DFT results

Compound	Symmetry	Case	Method	Remark	Result
BaMgGe(100) surface	P4/nmm	11.6 Å slab	PBE	doubtful	electronic density of states near the Fermi level (within about 0.2 eV) 0.258 states/eV per atom
CuSn4	Ccce	-	LDA	doubtful: it includes the strain energy of another functional's geometry	E_form -0.02 eV/atom
Cd2PCl(11-20) surface	R3m	8.6 Å slab	revPBE+D3	-	calculated E_gap 1.39 eV
Pb4SSe3	P4/mmm	-	HSE06	-	calculated E_gap 0.65 eV